{"compound": "Cd5SeS4", "space_group": "R3m", "method": "derived from AMSET without the carriers' screening of phonons (r2SCAN's bands fitted to HSE06's, with spin-orbit coupling), and from the phonons' Boltzmann equation (r2SCAN)", "peak figure of merit with electrons at 900 K for the lattice scaled from 300 K": 0.19}
{"compound": "kyawthuite (BiSbO4)", "space_group": "C2/c", "method": "derived from AMSET without the carriers' screening of phonons (r2SCAN's bands fitted to HSE06's, with spin-orbit coupling), and from the phonons' Boltzmann equation (r2SCAN)", "peak figure of merit with electrons at 900 K for the lattice scaled from 300 K": 0.099}
{"compound": "AgBaTe₃Y", "space_group": "Cmcm", "method": "derived from AMSET without the carriers' screening of phonons (r2SCAN's bands fitted to HSE06's, with spin-orbit coupling), and from the phonons' Boltzmann equation (r2SCAN+rVV10)", "peak figure of merit with electrons at 900 K for the lattice scaled from 300 K": 0.7}
{"compound": "ScGaO3", "space_group": "P63cm", "method": "derived from AMSET without the carriers' screening of phonons (r2SCAN's bands fitted to HSE06's, with spin-orbit coupling), and from the phonons' Boltzmann equation (r2SCAN)", "peak figure of merit with electrons at 900 K for the lattice scaled from 300 K": 0.0456}
{"compound": "In₂MoO₆", "space_group": "P4₂/mnm", "method": "derived from AMSET without the carriers' screening of phonons (r2SCAN's bands fitted to HSE06's, with spin-orbit coupling), and from the phonons' Boltzmann equation (r2SCAN)", "peak figure of merit with electrons at 900 K for the lattice scaled from 300 K": 0.075}
{"compound": "zircon-type AsO₄Y", "space_group": "I4₁/amd", "method": "derived from AMSET without the carriers' screening of phonons (r2SCAN's bands fitted to HSE06's, with spin-orbit coupling), and from the phonons' Boltzmann equation (r2SCAN)", "peak figure of merit with electrons at 900 K for the lattice scaled from 300 K": 0.0407}
{"compound": "BiO₃Sr", "space_group": "R3", "method": "derived from AMSET without the carriers' screening of phonons (r2SCAN's bands fitted to HSE06's, with spin-orbit coupling), and from the phonons' Boltzmann equation (r2SCAN)", "peak figure of merit with electrons at 900 K for the lattice scaled from 300 K": 0.0339}
{"compound": "melilite-type Ba₂Ge₂O₇Zn", "method": "derived from AMSET without the carriers' screening of phonons (r2SCAN's bands fitted to HSE06's, with spin-orbit coupling), and from the phonons' Boltzmann equation (r2SCAN)", "peak figure of merit with electrons at 900 K for the lattice scaled from 300 K": 0.167}
{"compound": "CuLa₃Se₇Sn", "space_group": "P6₃", "method": "derived from AMSET without the carriers' screening of phonons (r2SCAN's bands fitted to HSE06's, with spin-orbit coupling), and from the phonons' Boltzmann equation (r2SCAN+rVV10)", "peak figure of merit with electrons at 900 K for the lattice scaled from 300 K": 0.58}
{"compound": "Mg5CdO6", "space_group": "P-3m1", "system": "temperature: 900, bands: hse06, carriers: electrons, doping: 19", "method": "derived from AMSET without the carriers' screening of phonons (r2SCAN's bands fitted to HSE06's, with spin-orbit coupling), and from the phonons' Boltzmann equation (r2SCAN)", "peak figure of merit with electrons at 900 K for the lattice scaled from 300 K": 0.024}
{"compound": "HgSe₄Zn₃", "space_group": "Pmn2₁", "method": "derived from AMSET without the carriers' screening of phonons (r2SCAN's bands fitted to HSE06's, with spin-orbit coupling), and from the phonons' Boltzmann equation (r2SCAN+rVV10)", "peak figure of merit with electrons at 900 K for the lattice scaled from 300 K": 0.396}
{"compound": "BiRbS₂", "space_group": "R-3m", "method": "derived from AMSET without the carriers' screening of phonons (r2SCAN's bands fitted to HSE06's, with spin-orbit coupling), and from the phonons' Boltzmann equation (r2SCAN+rVV10)", "peak figure of merit with electrons at 900 K for the lattice scaled from 300 K": 0.344}
{"compound": "orthorhombic LaInO3", "space_group": "Pnma", "method": "derived from AMSET without the carriers' screening of phonons (r2SCAN's bands fitted to HSE06's, with spin-orbit coupling), and from the phonons' Boltzmann equation (r2SCAN)", "peak figure of merit with electrons at 900 K for the lattice scaled from 300 K": 0.1247}
{"compound": "In₆MoO₁₂", "space_group": "R-3", "method": "derived from AMSET without the carriers' screening of phonons (r2SCAN's bands fitted to HSE06's, with spin-orbit coupling), and from the phonons' Boltzmann equation (r2SCAN)", "peak figure of merit with electrons at 900 K for the lattice scaled from 300 K": 0.071}
{"compound": "LaN₃V", "space_group": "P2₁/c", "system": "temperature: 900, bands: hse06, carriers: electrons, doping: 19", "method": "derived from AMSET without the carriers' screening of phonons (r2SCAN's bands fitted to HSE06's, with spin-orbit coupling), and from the phonons' Boltzmann equation (r2SCAN)", "peak figure of merit with electrons at 900 K for the lattice scaled from 300 K": 0.075}
{"compound": "Ga₄In₂O₉", "space_group": "C2/m", "system": "temperature: 900, bands: hse06, carriers: electrons, doping: 19", "method": "derived from AMSET without the carriers' screening of phonons (r2SCAN's bands fitted to HSE06's, with spin-orbit coupling), and from the phonons' Boltzmann equation (r2SCAN)", "peak figure of merit with electrons at 900 K for the lattice scaled from 300 K": 0.0558}
{"compound": "AsBePSi", "space_group": "Cc", "method": "derived from AMSET without the carriers' screening of phonons (r2SCAN's bands fitted to HSE06's, with spin-orbit coupling), and from the phonons' Boltzmann equation (r2SCAN)", "peak figure of merit with electrons at 900 K for the lattice scaled from 300 K": 0.215}
{"compound": "O₅Te₂", "space_group": "P2₁", "method": "derived from AMSET without the carriers' screening of phonons (r2SCAN's bands fitted to HSE06's, with spin-orbit coupling), and from the phonons' Boltzmann equation (r2SCAN)", "peak figure of merit with electrons at 900 K for the lattice scaled from 300 K": 0.107}
{"compound": "AlCdSSb", "space_group": "R3m", "method": "derived from AMSET without the carriers' screening of phonons (r2SCAN's bands fitted to HSE06's, with spin-orbit coupling), and from the phonons' Boltzmann equation (r2SCAN+rVV10)", "peak figure of merit with electrons at 900 K for the lattice scaled from 300 K": 0.219}
{"compound": "CaMg₅O₆", "space_group": "C2/m", "system": "temperature: 900, bands: hse06, carriers: electrons, doping: 19", "method": "derived from AMSET without the carriers' screening of phonons (r2SCAN's bands fitted to HSE06's, with spin-orbit coupling), and from the phonons' Boltzmann equation (r2SCAN)", "peak figure of merit with electrons at 900 K for the lattice scaled from 300 K": 0.0401}
{"compound": "Mg₃O₄Zn", "space_group": "Pm-3m", "method": "derived from AMSET without the carriers' screening of phonons (r2SCAN's bands fitted to HSE06's, with spin-orbit coupling), and from the phonons' Boltzmann equation (r2SCAN+rVV10)", "peak figure of merit with electrons at 900 K for the lattice scaled from 300 K": 0.0253}
{"compound": "O₄WZn", "space_group": "P2/c", "method": "derived from AMSET without the carriers' screening of phonons (r2SCAN's bands fitted to HSE06's, with spin-orbit coupling), and from the phonons' Boltzmann equation (r2SCAN)", "peak figure of merit with electrons at 900 K for the lattice scaled from 300 K": 0.108}
{"compound": "CuGeLu₃Se₇", "space_group": "P6₃", "method": "derived from AMSET without the carriers' screening of phonons (r2SCAN's bands fitted to HSE06's, with spin-orbit coupling), and from the phonons' Boltzmann equation (r2SCAN+rVV10)", "peak figure of merit with electrons at 900 K for the lattice scaled from 300 K": 0.99}
{"compound": "Cd₃S₄Zn", "space_group": "P-43m", "method": "derived from AMSET without the carriers' screening of phonons (r2SCAN's bands fitted to HSE06's, with spin-orbit coupling), and from the phonons' Boltzmann equation (r2SCAN+rVV10)", "peak figure of merit with electrons at 900 K for the lattice scaled from 300 K": 0.153}